DFT results

## lanthanum gallium antimonide La₆GaSb₂ [P6̄2m]
r2SCAN+rVV10 results
bare plasma frequency ωpl: 1.60 eV
root mean square (RMS) electron velocity on the Fermi surface: 2.41 ×10⁵ m/s
figure of merit ρ0λ: 53.8 ×10⁻¹⁶ Ω m²
ωp,min: 1.25 eV
maximum plasma frequency: 2.13 eV
resistivity scaling figure of merit ρλ for the best axis: 33.5 ×10⁻¹⁶ Ω m²

## holmium copper germanide HoCu₂Ge₂ [I4/mmm]
DFT-r2SCAN results
interband part of Im ε(ω) at a photon energy of 3 eV: 13
interband part of Im ε(ω) at a photon energy of 5 eV: 10

## La3Co3Zn [Cmcm]
DFT-r2SCAN results
3d-projected electron count per Zn site in the occupied bands: 9.9
normalized first moment of the occupied Zn 3d projected density of states about EF: -7.31 eV

## TiZn13 [C2/m]
DFT-r2SCAN results
3d-projected electron count per Ti site in the occupied bands: 3.7
normalized first moment of the occupied Ti 3d projected density of states about EF: -1.39 eV
3d-projected electron count per Zn site in the occupied bands: 10
normalized first moment of the occupied Zn 3d projected density of states about EF: -7.64 eV

## cesium manganese fluoride Cs₃MnF₇ [P4/mbm]
r2SCAN+U results
Mn local moment: 2.50 Bohr magnetons

## magnesium palladium aluminum silicide Mg₃PdAl₃Si₂ [P6̄2m]
DFT-r2SCAN results
average imaginary part of the interband relative permittivity (800–2500 nm): 20

## Sc-W-Mo compound ScW₅Mo₆ [Immm]
DFT-r2SCAN results
bare plasma frequency ωpl: 6.16 eV
root mean square (RMS) electron velocity on the Fermi surface: 6.56 ×10⁵ m/s
figure of merit ρ0λ: 8.97 ×10⁻¹⁶ Ω m²
ωp,min: 6.09 eV
maximum plasma frequency: 6.22 eV
resistivity scaling figure of merit ρλ for the best axis: 8.92 ×10⁻¹⁶ Ω m²

## C₆H₇BrO₄ [P1̄]
r2SCAN+rVV10 results
conduction-band effective mass at 5° to the b direction: 3.4 m0
electron eff. mass (5° off the (100) normal): 6.0 m0
effective mass of electrons at an angle of 2° to the normal of the ab plane: 46 m0

## BaYZn3CoO7 [Cmc21]
r2SCAN+U shifted to the HSE06 gap results
photon energy at which the direct absorption coefficient reaches 1 μm⁻¹: 3.20 eV
calculated absorption edge offset above Eg: 0.33 eV
photon energy at which the direct absorption coefficient reaches 10 μm⁻¹: 3.78 eV
direct absorption coefficient at 589 nm: 0.00 per μm
ideal PCE at 0.5 μm absorber thickness (direct transitions only): 3.3 %

## Tl2Ac2NpS6 [C2/m]
r2SCAN+rVV10 results
hole mass mh at 12 degrees from [101̄]: 0.93 m0
hole mass mh at 13 degrees from [101]: 3.7 m0
hole effective mass along the b axis: 3.9 m0

## barium actinium uranium arsenide Ba₃Ac₂UAs₆ [C2/m]
r2SCAN+rVV10 results
calculated smallest same-k valence-to-conduction gap with SOC: 0.58 eV

## HfK₂Ge₂O₇ [C2/c]
DFT-HSE06 results
calculated min. direct gap: 5.91 eV
calculated band-gap energy (incl. SOC): 5.87 eV
calculated smallest same-k valence-to-conduction gap with SOC: 5.91 eV